Calculated properties

Within DFT (PBEsol), GeSi3Ti3Zr in Pm (-2.4% biaxial strain in the (001) plane) is found to have a density of states within about 0.2 eV of the Fermi level of 0.312 states/eV per atom, an energy relative to the unstrained cell of 15.84 meV/atom and a mean in-plane stress, positive in tension of -6.816 GPa.
GePd3Pt3Si2 in P-6 was studied in WC, where its density of states within about 0.2 eV of the Fermi level equals 0.185 states/eV per atom.